Calculated properties

[r2SCAN+D4] AgTeO3 in C2/m, no. 12: computed Eg = 0.0 eV
[r2SCAN meta-GGA] Co2AuCu3Sn6 in P312, no. 149: density of states within about 0.4 eV of the Fermi energy = 0.485 states/eV per atom
[r2SCAN+rVV10] Cs2AgFeCl6 in Fm-3m (remark: not the ground state; doubtful): conduction-band effective mass = 7.70 m_e
[r2SCAN meta-GGA] Mn3Co(1 1 0) surface in Fm-3m, no. 225, slab thickness = 4.0 Å: mean nearest-neighbour (NN) spacing = 2.521 Å, film thickness measured between the outermost atomic centers = 2.909 Å, minimum interatomic distance = 2.495 Å
[DFT (PBEsol)] CaIr2O6 in P-31m, no. 162 (remark: doubtful): lowest zone-center optical phonon frequency (negative if imaginary) = 157.1 cm-1
[HSE06 hybrid DFT] Cs2GeF2Cl4(1 0 0) surface in I4/mmm, no. 139, slab thickness = 3.5 Å: computed min. direct gap = 5.082 eV
[DFT (PBEsol)] Zr2TiN2 in C2/m, no. 12: density of states within about 0.2 eV of the Fermi energy = 0.441 states/eV per atom
[HSE06 hybrid DFT] PtAuGa2, (110)-oriented slab, ≈9-Å-thick layer, indices in the ordered crystal's lattice basis: computed Eg = 0.0 eV
[DFT (PBEsol)] BaCuO2 (barium cuprate) in P4/mmm, no. 123, substitutional fluorine impurity at the oxygen site (FO), 1 out of 16: density of states within about 0.4 eV of the Fermi energy = 0.218 states/eV per atom
[DFT (PBEsol)] SrPdRuGe2 in I-4m2, neutral Ru vacancy, 25-atom cell, from the pure elements: formation enthalpy = 1.0 eV
[r2SCAN meta-GGA] Zr6RuSe2 in P-62m, no. 189: ΔEf = -0.8 eV per atom
[HSE06 hybrid DFT] CaMg5Ag2(1 0 0) surface in Immm, no. 71, slab thickness = 9.0 Å: E_vac − EF = 3.2 eV
[MACE-MPA-0 (machine-learned potential)] Sn4GeSe5(1 0 0) surface in I4, no. 79, slab thickness = 13.9 Å: surface formation energy = 0.2 J/m^2
[r2SCAN meta-GGA] In3AlP2As2 in P3m1: a = 4.156 Å, c lattice constant = 13.72 Å
[r2SCAN meta-GGA] Sc4GeSe3 in I4/mmm, no. 139, neutral vacant selenium site (VSe) (site 2 of 2), vs. pure elements, 32 atoms/cell: formation enthalpy = 4.4 eV
[HSE12s] BaCuGa3 in I4mm, no. 107, neutral interstitial oxygen (O_i), 25-atom supercell: density of states within about 0.4 eV of the Fermi energy = 0.356 states/eV per atom